Computed values

With DFT-HSE06, we obtain for Cu2 Fe2 O5 S2 Sr3 (I4/mmm) a computed band gap of 2.32 eV.
With r2SCAN+U, we obtain for inverse trirutile Cr<sub>2</sub>WO<sub>6</sub> (P4<sub>2</sub>/mnm) a computed band gap of 1.78 eV.
With DFT-r2SCAN, we obtain for C2 Ga1 V3 (P6<sub>3</sub>/mmc) a computed band gap of 0.00 eV.
Calculations on B12 Cs2 I12 (R-3) with DFT-HSE06 yield a computed band gap of 2.68 eV.